Simulation summary

| Compound | Space group | System | Functional | Result |
|---|---|---|---|---|
| Cu | - | slab cut parallel to the (110) plane, about 11 Å thick, with antimony in place of the outermost copper | PBEsol | mean distance to the nearest neighbour 2.516 Å; height between the outermost atoms 10.94 Å; distance from a replaced site to the nearest atom of the rest of the film 2.761 Å |
| ThCr2Si2-type BaRu2As2 | I4/mmm | (101) surface, 4.0 Å film | PBE | mean distance to the nearest neighbour 2.615 Å; distance between the film's outermost nuclei 2.935 Å; shortest distance between two atoms 2.367 Å |
| orthorhombic ordered Ge0.5Sn0.5O2 (100) surface | Cmmm, no. 65 | film thickness 9.8 Å | PBE | mean distance to the nearest neighbour 1.929 Å; distance between the film's outermost nuclei 9.257 Å; shortest distance between two atoms 1.824 Å |
| trigonal NbWMo (11-20) surface | P3m1, no. 156 | film thickness 4.5 Å | PBEsol | mean distance to the nearest neighbour 2.573 Å; distance between the film's outermost nuclei 2.322 Å; shortest distance between two atoms 2.543 Å |
| In5GaTe5Se | - | nanosheet | PBEsol | mean distance to the nearest neighbour 2.716 Å; height between the outermost atoms 5.662 Å; lattice constant a 4.181 Å; lattice constant b 21.71 Å; mean distance from Se to its 3 nearest neighbours 2.598 Å; mean distance from Te to its 3 nearest neighbours 2.809 Å |
| costibite CoSbS (100) surface | - | film thickness 3.6 Å | PBEsol | mean distance to the nearest neighbour 2.238 Å; distance between the film's outermost nuclei 2.545 Å; shortest distance between two atoms 2.117 Å |
| tetragonal BaMn2P2 (101) surface | I4/mmm, no. 139 | film thickness 7.3 Å | PBE | mean distance to the nearest neighbour 2.442 Å; distance between the film's outermost nuclei 6.129 Å; shortest distance between two atoms 2.241 Å |
| wurtzite GaSb (10-10) surface | - | film thickness 14.9 Å | PBEsol | mean distance to the nearest neighbour 2.622 Å; distance between the film's outermost nuclei 13.02 Å; shortest distance between two atoms 2.569 Å |
| AlIn4GaSe6 | - | nanosheet | PBE | mean distance to the nearest neighbour 2.558 Å; height between the outermost atoms 5.171 Å; lattice constant a 6.923 Å; mean distance from In to its 4 nearest neighbours 2.706 Å; mean distance from Al to its 4 nearest neighbours 2.491 Å |
| alpha-Bi (11-20) surface | - | film thickness 11.5 Å | PBE | mean distance to the nearest neighbour 3.003 Å; distance between the film's outermost nuclei 8.807 Å; shortest distance between two atoms 2.912 Å |
| tetragonal YInN2 (110) surface | P4/mmm, no. 123 | film thickness 9.6 Å | PBE | mean distance to the nearest neighbour 2.341 Å; distance between the film's outermost nuclei 7.227 Å; shortest distance between two atoms 2.310 Å |
| cubic TiPtSi (110) surface | F-43m, no. 216 | film thickness 4.2 Å | PBE | mean distance to the nearest neighbour 2.435 Å; distance between the film's outermost nuclei 1.970 Å; shortest distance between two atoms 2.414 Å |
| monoclinic SnPtS2Se2 | Pm, no. 6 | nanosheet, 2 ML | PBE+D3(BJ) | mean distance to the nearest neighbour 2.478 Å; height between the outermost atoms 8.323 Å; mean spacing of the layers 5.397 Å |
| GaAlTe2 | P3m1 | sheet, 3 layers | PBE+D3(BJ) | mean distance to the nearest neighbour 2.583 Å; height between the outermost atoms 21.92 Å; mean spacing of the layers 8.426 Å |
| wurtzite AlSb | P63mc | (11-20) surface, 13.1 Å film | PBEsol | mean distance to the nearest neighbour 2.652 Å; distance between the film's outermost nuclei 11.36 Å; shortest distance between two atoms 2.625 Å |
| orthorhombic RbYCdAs2 (010) surface | Cmc2_1, no. 36 | film thickness 7.5 Å | PBEsol | mean distance to the nearest neighbour 2.759 Å; distance between the film's outermost nuclei 6.073 Å; shortest distance between two atoms 2.622 Å |
| orthorhombic ordered Mg0.5Zn0.5O (010) surface | Cmmm, no. 65 | film thickness 11.6 Å | LDA | mean distance to the nearest neighbour 1.898 Å; distance between the film's outermost nuclei 10.65 Å; shortest distance between two atoms 1.872 Å |
| NaBaP | P-62m | (10-10) surface, 20.4 Å film | PBEsol | mean distance to the nearest neighbour 3.038 Å; distance between the film's outermost nuclei 19.23 Å; shortest distance between two atoms 2.851 Å |
| orthorhombic Nb3AsP2 (010) surface | Imm2, no. 44 | film thickness 15.2 Å | PBE | mean distance to the nearest neighbour 2.516 Å; distance between the film's outermost nuclei 13.87 Å; shortest distance between two atoms 2.399 Å |
| Ag | Fm-3m | (111) surface, 21.1 Å film | PBEsol | mean distance to the nearest neighbour 2.862 Å; distance between the film's outermost nuclei 18.72 Å; shortest distance between two atoms 2.856 Å |
| α-LiSiNO (100) surface | - | film thickness 13.1 Å | PBE | mean distance to the nearest neighbour 1.709 Å; distance between the film's outermost nuclei 11.52 Å; shortest distance between two atoms 1.586 Å |
| trigonal MgHgZnS3 (11-20) surface | P3m1, no. 156 | film thickness 6.0 Å | PBEsol | mean distance to the nearest neighbour 2.354 Å; distance between the film's outermost nuclei 4.577 Å; shortest distance between two atoms 2.243 Å |
| tetragonal NbGe2 (001) surface | I4/mmm, no. 139 | film thickness 8.5 Å | PBEsol | mean distance to the nearest neighbour 2.634 Å; distance between the film's outermost nuclei 6.636 Å; shortest distance between two atoms 2.621 Å |
| W2C | Pbcn | (010) surface, 9.1 Å film | PBEsol | mean distance to the nearest neighbour 2.072 Å; distance between the film's outermost nuclei 7.697 Å; shortest distance between two atoms 2.024 Å |
| orthorhombic CrOCl | Pmmn, no. 59 | nanosheet, 1 ML | rev-vdW-DF2 | mean distance to the nearest neighbour 2.091 Å; height between the outermost atoms 5.088 Å; lattice constant a 3.182 Å; lattice constant b 3.851 Å |
| orthorhombic Ti2IrNiGe2 (100) surface | Pmn2_1, no. 31 | film thickness 3.9 Å | PBE | mean distance to the nearest neighbour 2.452 Å; distance between the film's outermost nuclei 3.023 Å; shortest distance between two atoms 2.420 Å |
| tetragonal RbLiS (100) surface | P4/nmm, no. 129 | film thickness 13.1 Å | PBEsol | mean distance to the nearest neighbour 2.704 Å; distance between the film's outermost nuclei 11.27 Å; shortest distance between two atoms 2.383 Å |
| orthorhombic MnVO4 (100) surface | Cmmm, no. 65 | film thickness 9.5 Å | PBE | mean distance to the nearest neighbour 1.850 Å; distance between the film's outermost nuclei 8.835 Å; shortest distance between two atoms 1.722 Å |
| Fe2Co | Fmmm | (010) surface, 6.0 Å film | PBEsol | mean distance to the nearest neighbour 2.391 Å; distance between the film's outermost nuclei 3.969 Å; shortest distance between two atoms 2.355 Å |
| MgCuAl2 | - | slab cut parallel to the (001) plane, about 14 Å thick, with germanium in place of the outermost aluminum | PBEsol | mean distance to the nearest neighbour 2.508 Å; height between the outermost atoms 13.25 Å; distance from a replaced site to the nearest atom of the rest of the film 2.409 Å |
| trigonal GaScO3 | P3m1, no. 156 | nanosheet, 2 ML | PBE+D3(BJ) | mean distance to the nearest neighbour 1.908 Å; height between the outermost atoms 11.47 Å; mean spacing of the layers 6.949 Å |
| rhombohedral GeSnSTe (11-20) surface | R3m, no. 160 | film thickness 8.3 Å | PBE | mean distance to the nearest neighbour 2.608 Å; distance between the film's outermost nuclei 6.465 Å; shortest distance between two atoms 2.473 Å |